Computed values

Task: estimate the HSEsol result for Sr2CaAlO4F in P4/mbm.
Answer: computed electronic band gap 6.3 eV

Q: What does G0W0 with spin-orbit coupling give for ordered Mg₀.₂₅Hg₀.₅Zn₀.₂₅Se in I4̄?
A: The computed electronic band gap is 1.4 eV.

Q: What does hybrid DFT (HSE06) give for Hf₃Rh₂O₉ in C2/c?
A: The computed electronic band gap is 2.7 eV.

Q: What does G0W0 with spin-orbit coupling give for Cd3Se2S in Cc?
A: The computed electronic band gap is 1.8 eV.